Calculated properties

[hybrid DFT (HSE06)] molecular H₂ at an interstitial site in a-InGaZnO₄ with a reduced density of 4.75 g/cm³, Fermi level at the CBM, referenced to gas-phase H₂ (remark: a learned potential made the glass; not checked against measurements): spread (1σ) in formation energy over sites adjacent to voids for H₂ that stays intact at charge 0 = 0.03 eV